Calculated properties

When BaSrTe2 [No. 123] is calculated with PBEsol, the calculated band gap is 1.45 eV.